Simulation summary

- GaRu2Y6 [Immm], 99Ru Mössbauer spectrum: DFT-r2SCAN average isomer shift relative to Ru metal 0.20 mm/s
- C17H16N2 [P-1]: r2SCAN+rVV10 C–H nearest-neighbor distance 1.08 Å, C–N nearest-neighbor distance 1.28 Å, C–C nearest-neighbor distance 1.39 Å
- Ag2AuSn4 [C2/m]: DFT-r2SCAN bulk elastic modulus 69 GPa
- GaAlVF6 [P312]: r2SCAN+U electron effective mass in the ab plane 1.0 m_0, electron effective mass along the c axis 1.4 m_0
- Co2Pd3Pt [C2/m]: DFT-r2SCAN E_form -0.03 eV/atom
- Rb2Ni2PoO6 [C2/m]: r2SCAN+U density of states effective mass for electrons 0.72 m_0, effective density of states for electrons at room temperature 1.5e+19 cm^-3, energy offset of the next same-spin conduction band 0.51 eV, hole mass 18 m_0, m*_DOS,h 11 m_0, hole effective density of states (Nv) at room temperature 9.7e+20 cm^-3
- GaNbO12P2S [Cc]: DFT-r2SCAN calculated energy gap 3.29 eV
- C12H12CoN10O2 [Aea2]: r2SCAN+rVV10 onset of opposite-spin states below the top of the valence band 0.19 eV, opposite-spin conduction band edge above the CBM 0.67 eV
- Mg2Ga2Se2S3 [P-3m1]: r2SCAN+rVV10 electron effective mass m* 0.20 m_0
- K4Nb2O23Si8 [P-1]: DFT-r2SCAN elastic constant C11 118 GPa, elastic constant C12 8.4 GPa, elastic constant C13 30.1 GPa, elastic constant C22 104 GPa, elastic constant C23 29.6 GPa, elastic constant C33 125 GPa
- PTe5Y5 [C2/m]: r2SCAN+rVV10 CIELAB lightness 56, a* coordinate in CIELAB color space -1, b* value -9, C* (CIELAB color) 9
- Mg3In4Sn [C2/m]: DFT-r2SCAN bulk elastic modulus 47 GPa
- Rb7EuFe6O2(PO4)8 [P-1]: r2SCAN+U shifted to the HSE06 gap absorption threshold for vertical transitions at α = 1 μm⁻¹ 2.90 eV, calculated optical absorption onset relative to Eg 0.08 eV, absorption threshold for vertical transitions at α = 10 μm⁻¹ 5.19 eV, direct optical absorption coefficient α at λ = 589 nm 0.00 per μm, theoretical maximum power conversion efficiency of a 0.5 μm thick solar cell from direct absorption 4.2 %
- SrLaRhO4 [I4mm]: DFT-r2SCAN Im ε_inter at ħω = 3 eV 1.4, Im ε_inter at ħω = 5 eV 4.0
- IrRh2Se6 [C2/m]: DFT-r2SCAN elastic constant C46 -4.6 GPa
- Tl2CmP2S7 [C2/m]: r2SCAN+rVV10 energy separation to the next valence band of the same spin 0.10 eV
- Co2Np [R3m]: DFT-r2SCAN density of states at the Fermi energy 1.23 per eV per atom
- YAM (Al2O9Y4): r2SCAN shifted to the HSE06 gap absorption threshold for vertical transitions at α = 1 μm⁻¹ 6.28 eV, calculated optical absorption onset relative to Eg 0.16 eV, absorption threshold for vertical transitions at α = 10 μm⁻¹ 7.00 eV, direct optical absorption coefficient α at λ = 589 nm 0.00 per μm, theoretical maximum power conversion efficiency of a 0.5 μm thick solar cell from direct absorption 0.0 %
- AgMg4Sc3 [P4/mmm]: DFT-r2SCAN Mg–Ag nearest-neighbor distance 2.91 Å, Sc–Mg nearest-neighbor distance 3.08 Å
- Hf3VIr12 [P4/mmm]: DFT-r2SCAN elastic constant C11 477 GPa, elastic constant C12 228 GPa, elastic constant C13 228 GPa, elastic constant C33 474 GPa, elastic constant C44 229 GPa, elastic constant C66 239 GPa
- Y3Pt4Ge2 [C2/m]: DFT-r2SCAN average partial charge on yttrium by Bader partitioning 1.82 e, average partial charge on platinum by Bader partitioning -1.37 e, average partial charge on germanium by Bader partitioning 0.01 e
- CoScSi2 [Cmcm]: DFT-r2SCAN small-sphere absorption in water over the 400–700 nm range 11 μm²/μm³, small-sphere absorption in water over the 700–1350 nm range 3.8 μm²/μm³
- Co2GaGe [P4/mmm]: DFT-r2SCAN Co-3d N(EF) per eV per Co atom 0.39, Ga-4s N(EF) per eV per Ga atom 0.073, Ga-4p N(EF) per eV per Ga atom 0.11, Ge-4s N(EF) per eV per Ge atom 0.061, Ge-4p N(EF) per eV per Ge atom 0.15
- NiO6PtTe [P4_2nm]: r2SCAN+U electron effective mass in the ab plane 0.52 m_0, electron effective mass along the c axis 0.92 m_0